Computed values

hybrid DFT (HSE06) predicts that cubic Fe1 Nb1 O6 Pb2 (Fm3̄m, No. 225) (remark: not the ground state) has a largest local spin magnetic moment μ_spin of 4.237 Bohr magnetons. In the lab, PbFe0.5Nb0.5O3 (alloy, rhombohedral perovskite, R3) shows an ordered moment of 0.8 μB (polycrystal, for Fe, 77 K, neutron diffraction).